First-principles data

Q: What does r2SCAN molecular dynamics give for the recoil ejection of ZrF from the surface of fluorinated monoclinic ZrO2(-111), with 18.0 F per nm² (kick along the outward normal to the group ZrF as a whole, which has 3 Zr-O and 4 Zr-F bonds to the surface and whose Zr lies 1.80 Å below the highest atom, 1.33 nm² cell at 0 K, one trajectory after a recoil of 15.45 eV, the departing fragment being the kicked atoms with any ligands that hung on them, less any that have broken away)?
A: The inward force on the departing fragment at 98.34 fs is 1.92 eV/Å, the inward force on the departing fragment at 119.46 fs is -0.20 eV/Å, the inward force on the departing fragment at 143.12 fs is 1.55 eV/Å, the inward force on the departing fragment at 166.72 fs is 0.46 eV/Å and the inward force on the departing fragment at 194.8 fs is 0.08 eV/Å.

Task: estimate the r2SCAN molecular dynamics result for the recoil ejection of HfCl2 from the surface of rearranged form of bare monoclinic HfO2(001), then modified (O replaced by 2 Cl: 5.7 per nm²) (kick along the outward normal to the group HfCl2 as a whole, which has 1 Hf-O and 2 Hf-Cl bonds to the surface and whose Hf lies 1.98 Å below the highest atom, 1.06 nm² cell at 0 K, one trajectory after a recoil of 3.963 eV, the departing fragment being the kicked atoms with any ligands that hung on them, less any that have broken away) (remark: may be off, as the trajectory didn't conserve energy well).
Answer: inward force on the departing fragment at 596.02 fs -0.36 eV/Å, inward force on the departing fragment at 749.02 fs -0.88 eV/Å and inward force on the departing fragment at 887.02 fs 0.89 eV/Å